compound  symmetry  system  functional  remark  result
gas-phase dissociative electron attachment e⁻ + ZrCl(OMe) → Zr(OMe)⁻ + Cl  -  -  CCSD(T)//ωB97X-D3(BJ)  not checked against measurements; a ground state's spin is unsure  0 K thermochemical threshold energy 4.66 eV
monoclinic HfO2  P21/c  C on O's site next to N on O's site, charge +2, spin 1/2, on the O site with 3 Hf at a mean 2.08 Å and the O site with 3 Hf at a mean 2.08 Å, about C1 symmetry, nucleus: Hf with 5 O at 2.05 to 2.15 Å, 1 N at 2.25 Å and 1 C at 2.27 Å, 2.27 Å from the atom with the most spin  HSE  hardly checked against measurements for such a metal; the orbital term is left out, and may be large; the isotropic part lacks core polarization  isotropic component of the ¹⁷⁷Hf hyperfine tensor -17.6 MHz; ¹⁷⁷Hf anisotropic hyperfine parameter b (A∥ = a + 2b) 15.4 MHz
TiI3 adsorbed on Si-terminated C49-TiSi2(021) (axes a < c < b)  -  -  rev-vdW-DF2  -  ΔZPE_ads 0.02 eV; q_ads (Bader) -0.08 e; ΔΦ_ads at an area of 1.36 nm² per adsorbate 0.05 eV; highest harmonic vibrational frequency of the adsorbate 256 cm^-1
half-Heusler BiCuMg  -  r2SCAN-relaxed structure  r²SCAN  -  product of bulk resistivity and electron mean free path, ρ₀λ, for constant mean free path 35.3 ×10⁻¹⁶ Ω m²
Zn- and Mo-codoped o-ZrO2 (Pca2₁), Zn at 3.12% and Mo at 3.12% of the cation sublattice  -  σ = 0, single SQS configuration, Zr30ZnMoO64  r2SCAN+rVV10  -  effective coordination of O atoms 3.3; mean O bond length 2.131 angstrom
interstitial H near the monoclinic ZrO2(001)/amorphous SiO2 interface  -  amorphous SiO2 layer, 6.3 Å away from interface 1, bonded to 1 oxygen when the charge is +1 and to 1 silicon when it is -1  HISS  one site in one model; its depth differs with its charge; the same calculation in HSE06 missed its lab check  spacing of the (q/q−1) and (q+1/q) charge transition levels, U_eff = ε(q/q−1) − ε(q+1/q), at q = 0 -1.07 eV
alpha-quartz silicon(IV) oxide  P3221  S-Ga pair (S_O–Ga_Si), charge +1, atom: O with 1 S at 1.65 Å and 1 Si at 1.70 Å, 1.6 Å from the defect  HSE06 ΔSCF on r2SCAN geometries  such values missed their lab check  O 1s binding energy shift with respect to the pristine bulk 1.67 eV
amorphous Nb2O5  -  one He atom, at one cell's lowest site, centred 3.05 Å from the nearest atom of the undisturbed glass, closest contact He to O 3.06 Å  PBE0-D3(BJ) on r2SCAN+rVV10 geometries  not checked against measurements; a learned potential made the glass  incorporation energy E_inc (free-gas reference, negative means bound) -0.06 eV
MoO2I⁻ + I dissociation channel of electron attachment to an isolated MoO2I2 molecule  -  -  PBE0-D3(BJ)//ωB97X-D3(BJ)  not checked against measurements  0 K thermochemical threshold energy 0.25 eV
diamond cubic Si  Fd-3m  Al on Si's site next to a vacancy of Si, charge -1, spin 1, about D3d symmetry  r2SCAN on HSE06 geometries  such values missed their lab check; the ground state is unsure; not corrected for spin contamination  DSS 193 MHz; spin-spin ZFS parameter abs(ESS) 0.00 MHz
elementary step Ta(CH3)3Cl2(ads) + H(ads) → Ta(CH3)2Cl2(ads) + CH4(ads) on the Al-terminated (110) surface of Al3Ta  -  -  harmonic transition-state theory on optB88-vdW//rev-vdW-DF2  the same calculation in rev-vdW-DF2 missed its lab check on barriers; an adsorbed state has a lower form, perhaps behind a barrier; a lower minimum lies just before the saddle  base-10 logarithm of the per-site forward rate constant in s⁻¹ at 200 °C and unit coverages 6.9; base-10 logarithm of the per-site forward rate constant in s⁻¹ at 300 °C and unit coverages 7.5; base-10 logarithm of the per-site forward rate constant in s⁻¹ at 400 °C and unit coverages 7.9
otherwise bare Si(001)-2×1 surface with a full top layer of Sb atoms  -  reaction C (adatom) + Sb (top layer) → C (top layer) + Sb (adatom) (incorporation of an adatom), surface cell area 2.36 nm²  RPBE//r2SCAN+rVV10  not checked against measurements; a structure isn't fully relaxed; includes a rearrangement of the surface; its electronic state is in doubt  E_inc (negative = favorable) -2.07 eV
a-InGaZnO4  -  Zn atom (neighbours O at 1.92, 1.94, 2.02 and 2.03 Å; nearest metal Ga at 3.06 Å; 2.67 Å from the defect) at interstitial H (charge +1; as a hydroxyl; nearest metals Zn at 2.5 Å, Zn at 2.5 Å, In at 2.6 Å, Zn at 2.7 Å and Ga at 3.1 Å)  HSE06 ΔSCF on r2SCAN geometries  not checked against measurements; a learned potential made the glass; includes a lasting rearrangement of the glass; without the cell's charged background, about 0.2 eV higher per unit of positive charge  Zn 2p chemical shift in binding energy, referenced to the average of all Zn sites in the defect-free film -0.46 eV
clean Mo(110)  -  O atom (bonded to C; one of 3 alike) of intact adsorbed W(CO)6, surface coverage 0.89 nm⁻²  r2SCAN on r2SCAN+rVV10 geometries  partly dissociated, with a bond stretched by over 18%; a charge-transfer final state, so the main line may lie higher  Bader charge on O in the core-hole state, including the charge of the hole -0.72 e; ΔN_Bader of the adsorbate (core-hole state minus ground state, overestimates charge transfer) 0.86
gold cluster (n = 2) on a bare ZrN(100) substrate  -  energetically best arrangement flat on the substrate  r2SCAN+rVV10  -  r_min(Au-Au) within the cluster 2.89 angstrom; shortest interatomic distance to Zr in the surface 2.90 angstrom; total Bader charge of the cluster -1.34 e; cluster net spin magnetic moment from Hirshfeld analysis 0.0 μ_B; cluster–substrate binding energy excluding the relaxation of the detached cluster (positive = bound) 5.26 eV
3C-carborundum  -  He_i diffusion, path: the lowest for long-range travel, charge 0  GGA-PBEsol  not checked against measurements  minimum eigenvalue of ΔPij = Pij(saddle) − ⟨Pij(ground state)⟩, averaged over orientations, P being the elastic dipole tensor (positive for expansion) -5.9 eV; intermediate principal component of the activation elastic dipole, saddle point minus orientation-averaged ground state (positive if it expands the crystal) 6.7 eV; largest principal value of the saddle-point elastic dipole tensor relative to the orientationally averaged ground-state dipole tensor (positive for lattice expansion) 6.7 eV
h-boron nitride  P63/mmc  Cl dopant on a N site  DD-RSH-CAM  a further charge may be stable  highest stable defect charge state 2 e; lower limit of the stable charge states -2 e
gas-phase electron–MnI2 collision process yielding the MnI⁺ fragment ion, a neutral I atom and 2 free electrons  -  -  CCSD(T)//ωB97X-D3(BJ)  not checked against measurements; includes a large, rough spin-orbit shift  0 K thermochemical threshold energy 10.81 eV
a free-standing (-101) film of 8 cation layers cut from monoclinic (P21/c) Hf0.5Zr0.5O2  -  Hf and Zr in alternate planes, with 1 NH3 taken up on each face per 35 Å² cell  r2SCAN+rVV10  not checked against measurements  cation Bader charge averaged over cation layer 1 on both sides (layer 1 = outermost) 2.59 e; cation Bader charge averaged over cation layer 2 on both sides (layer 1 = outermost) 2.66 e; cation Bader charge averaged over cation layer 3 on both sides (layer 1 = outermost) 2.66 e; cation Bader charge averaged over cation layer 4 on both sides (layer 1 = outermost) 2.66 e
diamond (carbon)  -  substitutional Y, defects of charge -1 at 1 × 10²⁰ cm⁻³, no scattering by free electrons or holes  PBEsol (partly with r2SCAN force constants) + T-matrix and Boltzmann transport  the same calculation in r2SCAN missed its lab check on dopants that give free carriers; from a small supercell, whose images affect the defect strongly  decrease in the lattice contribution to the thermal conductivity at 300 K 83 %; additional thermal resistivity at 300 K 2.2 m K/kW
Ru(0001)-(2×2) with 0.25 ML of O in hcp sites  -  N atom (in C6H18N3Sn; bonded to 2 C and Sn, and to Ru of the surface) of reacted Sn(NMe2)4 (split into C6H18N3Sn (on Ru) and C2H6N (on Ru)), surface coverage 0.99 nm⁻²  PBEsol ΔSCF on r2SCAN+rVV10 geometries  not checked against measurements; other products may be lower  N 1s BE shift vs. N bonded to 2 C and Sn in Sn(NMe2)4(g) (WF of adsorbate-free surface added) 0.01 eV
amorphous In-Ga-O with In:Ga = 1:2  -  O atom (bonded to 2 In and 1 Ga at 1.81 to 2.18 Å), undefected host, quenched structure no. 2  LAK on r2SCAN geometries  such values missed their lab check; a learned potential made the glass  ¹⁷O quadrupole coupling constant (C_Q) 4.80 MHz
anti-CdI2-type Ti2O  P-3m1  r2SCAN structure  LAK  -  vF (Fermi-surface average) 4.91 ×10⁵ m/s
zinc-blende Si0.5Ge0.5  F-43m  vacancy on the Ge sublattice, an ordered alloy, charge -1, spin 1/2, about Cs symmetry, nucleus: Ge with 4 Si at 2.40 to 2.42 Å, 6.26 Å from the atom with the most spin  r2SCAN on HSE06 geometries  a lower, rearranged state exists; the state is in doubt; the ground state is unsure  Voronoi spin population of the atom 0.015 electrons
SiH2N(CH3)2* dissociation to N(CH3)2* + SiH2* on Mo3Si(110)-Si  -  -  rev-vdW-DF2  this method missed its lab check; further bonds break past the saddle  energy barrier for the surface reaction from the adsorbed initial state 0.78 eV
Ga- and Ta-codoped o-Hf0.5Zr0.5O2 (Pca2₁), Ga at 3.12% and Ta at 3.12% of the cation sublattice  -  fully relaxed, one Hf15Zr15GaTaO64 SQS, uniform switching through the tetragonal P4_2/nmc structure  HSE06 on r2SCAN+rVV10 geometries  not checked against measurements  polarization switching barrier 42.3 meV per formula unit
isolated neutral O–Zr atom pair  -  lowest-energy electronic solution found, vs. two non-interacting atoms  scalar-relativistic Hartree-Fock  not checked against measurements  interatomic potential at 0.15 Å 10539.5 eV; interatomic potential at 0.2 Å 6197.2 eV; interatomic potential at 0.25 Å 3940.6 eV; interatomic potential at 0.3 Å 2589.8 eV; interatomic potential at 0.35 Å 1762.0 eV; interatomic potential at 0.4 Å 1240.9 eV
wurtzite-structure Al0.67Sc0.33N containing 4.17 at.% calcium and 4.17 at.% titanium relative to total cations  -  σ = 0, single SQS configuration, Al28Sc16Ti2Ca2N48  r2SCAN+rVV10  this method missed its lab check  kt² 22.4 %
body-centered cubic strontium  -  r2SCAN-relaxed structure  PBEsol + Boltzmann transport with a constant mean free path  not checked against measurements  orbital magnetoresistance with the field perpendicular to the current (three-axis average, field × mean free path = 100 T nm) 4.0 %; orbital magnetoresistance with the field perpendicular to the current (three-axis average, field × mean free path = 1000 T nm) 94 %; three-axis-averaged longitudinal orbital magnetoresistance at Bλ = 100 T·nm 3.1 %; three-axis-averaged longitudinal orbital magnetoresistance at Bλ = 1000 T·nm 78 %
Ti(OH)⁻ + Cl dissociation channel of electron attachment to an isolated TiCl(OH) molecule  -  -  B2GP-PLYP-D3(BJ)//ωB97X-D3(BJ)  not checked against measurements  0 K thermochemical threshold energy 4.52 eV
CH2OH adsorbed on the Si-terminated Mo5Si3(110) surface  -  -  rev-vdW-DF2  this method missed its lab check  ΔEf (vs. CH4(g), H2O(g), H2(g)) 0.87 eV
clean Ir(111)  -  ordered monolayer of the thiol C8H18S (R-SH → RS* + ½ H2, R = octyl), coverage 4.49 molecules nm⁻², 2 per surface cell  r2SCAN+rVV10 on rev-vdW-DF2 geometries  not checked against measurements; a thicker slab probably binds a little more strongly  energy of reaction per attached molecule starting from the unfunctionalised substrate and the gas (negative if downhill) -2.50 eV